Calculated properties

We ran DFT-PBEsol on the (100) facet of Cu₂LaSi₂ (space group I4/mmm) (6.2 Å thick layer) and found that its average nearest-neighbor distance is 2.508 Å, its slab thickness between the outermost nuclei is 4.294 Å and its min. internuclear distance is 2.342 Å.

We ran DFT-PBEsol on the (11-20) surface of In5P2As3 (space group R3m) (8.5 Å film) and found that its average nearest-neighbor distance is 2.571 Å, its slab thickness between the outermost nuclei is 7.094 Å and its min. internuclear distance is 2.513 Å.

When the (100) facet of Co₂NiSi₆ (space group I4/mmm) (3.8 Å thick layer) is calculated with DFT-PBE, the average nearest-neighbor distance is 2.295 Å, the slab thickness between the outermost nuclei is 2.085 Å and the min. internuclear distance is 2.276 Å.

We ran DFT-PBEsol on the (110) facet of iron monoaluminide (space group Pm3̄m) (4.0 Å thick layer) and found that its average nearest-neighbor distance is 2.526 Å, its slab thickness between the outermost nuclei is 2.785 Å and its min. internuclear distance is 2.505 Å.

When a slab model of the (101̄0) surface of ruthenium (thickness of about 12 Å, with substitution of the outermost Ru by Cu) is calculated with DFT-PBEsol, the average nearest-neighbor distance is 2.606 Å, the thickness t measured between outermost atomic centres is 9.798 Å and the shortest interatomic distance between a substituted site and the remainder of the film is 2.592 Å.

We ran DFT-PBE on the (112̄0) facet of ordered ZnS₀.₂Se₀.₄Te₀.₄ (space group R3m) (6.2 Å thick layer) and found that its average nearest-neighbor distance is 2.438 Å, its slab thickness between the outermost nuclei is 4.799 Å and its min. internuclear distance is 2.285 Å.

When a two-dimensional (2D) nanosheet of HfSSe is calculated with DFT-PBE, the average nearest-neighbor distance is 2.595 Å, the thickness t measured between outermost atomic centres is 3.235 Å, the lattice parameter along the a axis is 3.706 Å, the length of lattice vector b is 6.407 Å, the average distance between S and its 3 nearest neighbours is 2.556 Å and the average distance between Se and its 3 nearest neighbours is 2.681 Å.

We ran DFT-PBE on a (001) film of ScSb (about 12 Å thick, with Y for the outermost Sc) and found that its average nearest-neighbor distance is 2.956 Å, its thickness t measured between outermost atomic centres is 9.438 Å and its shortest interatomic distance between a substituted site and the remainder of the film is 2.962 Å.

When the (112̄0) facet of PbSnTe₃ (space group R3m) (6.5 Å thick layer) is calculated with DFT-PBE, the average nearest-neighbor distance is 2.885 Å, the slab thickness between the outermost nuclei is 5.161 Å and the min. internuclear distance is 2.760 Å.

When a sheet of MoSeS (space group Pm) (1 layer) is calculated with PBE+D3(BJ), the average nearest-neighbor distance is 2.442 Å, the thickness t measured between outermost atomic centres is 3.390 Å, the lattice parameter along the a axis is 3.217 Å and the length of lattice vector b is 5.564 Å.

We ran PBE+D3(BJ) on a two-dimensional (2D) nanosheet of ordered Hf₀.₅Zr₀.₅AsBr (space group P2/m) (1L) and found that its average nearest-neighbor distance is 2.678 Å, its thickness t measured between outermost atomic centres is 3.578 Å, its lattice parameter along the a axis is 3.532 Å and its length of lattice vector b is 6.513 Å.

When the (0001) facet of hcp cobalt (13.9 Å thick layer) is calculated with DFT-PBEsol, the average nearest-neighbor distance is 2.405 Å, the slab thickness between the outermost nuclei is 11.80 Å and the min. internuclear distance is 2.388 Å.